Simulation summary

DFT (PBEsol) gives a (1 1 0) slab of AlCaCu2 (space group No. 33) a specific surface energy of 1.02 J/m^2.
r2SCAN+rVV10 gives a (0 1 0) slab of Cl7Na3Sn (space group No. 8) a specific surface energy of 0.23 J/m^2.
r2SCAN meta-GGA gives a (1 1 -1) slab of O8Ta2Te (space group No. 14) a specific surface energy of 1.15 J/m^2.
r2SCAN meta-GGA gives a (20-23) slab of B2N2Zr3 (space group No. 187) a specific surface energy of 2.45 J/m^2.
r2SCAN meta-GGA gives a (2-1-13) slab of IrLaNdO6Rh (space group No. 146) (remark: may be polar) a specific surface energy of 1.49 J/m^2.
r2SCAN meta-GGA predicts that a (0 1 1) slab of B4MgTi (space group No. 47) has a specific surface energy of 2.49 J/m^2.
r2SCAN meta-GGA predicts that a (1 1 1) slab of Co3Ge3Mn2V (space group No. 38) has a specific surface energy of 1.67 J/m^2.
r2SCAN meta-GGA predicts that a (1 0 0) slab of BeO6Ta2 (space group No. 136) has a specific surface energy of 0.53 J/m^2.
r2SCAN meta-GGA predicts that a (3 3 1) slab of AuGa2Li (space group No. 225) has a specific surface energy of 0.50 J/m^2.
r2SCAN+rVV10 gives a (1 0 0) slab of K4Pd2PoSSe2 (space group No. 8) (remark: may be polar) a specific surface energy of 0.35 J/m^2.
r2SCAN meta-GGA predicts that a (1 1 2) slab of Be2SeTe (space group No. 115) has a specific surface energy of 0.44 J/m^2.
r2SCAN meta-GGA gives a (2 0 1) slab of AsCoTe (space group No. 198) (treated as non-magnetic) a specific surface energy of 1.05 J/m^2.